First-principles data

In experiments on HfC (Fm-3m), the shear modulus is 179 GPa (ceramic, 298 K, self-bonded sintered compact). In experiments on HfC (rock salt, Fm-3m), the Young's modulus is 424 GPa. We ran r²SCAN+rVV10 on zinc blende HfC and found that its VRH shear modulus G is 40.08 GPa, its Young's modulus (Voigt–Reuss–Hill average) is 111.5 GPa, its C11 is 194.2 GPa, its C12 is 158.7 GPa and its C44 is 68.49 GPa.
We ran PBE+D3(BJ) on Cd3SeTe2 (space group P3m1) and found that its formation energy per atom is -0.40 eV atom⁻¹.
When BiSb3Se2Te4 (space group Imm2) is calculated with r2SCAN meta-GGA, the DOS within ~0.2 eV of E_F is 0.575 states/eV per atom.
When NaPdPSe4 (space group I4/mcm) (-1.5% biaxial strain in the (100) plane) is calculated with PET-OMAD-S (machine-learned potential), the average volume per atom is 25.3 A^3/atom.
When Ge4SSe2Te (space group Pm) (+4.5% uniaxial strain along [001], other dimensions held) is calculated with rev-vdW-DF2 (remark: doubtful), the hole conductivity effective mass (directional harmonic mean) is 0.657 m0.
When BiScSTe2 (space group R3m) is calculated with PBE+D3(BJ) (remark: doubtful: the gap is so narrow that the bands may be inverted), the hole conductivity effective mass (directional harmonic mean) is 0.130 m0.
When the Ba-Ag-In compound Ba6AgIn (space group P-6m2) is calculated with GGA-PBEsol, the D_calc is 5.335 g/cc, the nearest-neighbor distance averaged over all atoms is 3.641 angstrom, the lattice parameter a is 7.991 angstrom, the length of lattice vector c is 5.890 angstrom and the mean bond length between the Ba site and its 12 nearest neighbours is 3.887 angstrom.
When Ga2AlInAs3Sb (space group Pmm2) (-4.5% biaxial strain in the (010) plane) is calculated with GGA-PBEsol, the DOS within ~0.2 eV of E_F is 0.095 states/eV per atom and the mean in-plane normal stress in the tension-positive convention is -4.994 GPa.
When indium carbide (InC) (space group P6_3/mmc) is calculated with vdW-DF2 (remark: doubtful: it relaxed to a cell whose proportions differ from the given one's by over 8%), the DOS within ~0.2 eV of E_F is 0.505 states/eV per atom and the average v_F is 4.733 10⁵ m/s.
We ran GGA-PBEsol on magnesium zinc selenide (MgZnSe2) (space group P3m1) (-0.8% biaxial strain in the (0001) plane) and found that its lowest Γ-point phonon frequency excluding acoustic modes (imaginary reported as negative) is 49.18 cm^-1.
We ran GGA-PBE on Cu2GaScO4 (space group P-3m1) and found that its theoretical electronic band gap is 1.06 eV.
When Au2Al (space group P63/mmc) is calculated with r2SCAN meta-GGA, the average volume per atom is 16.6 A^3/atom.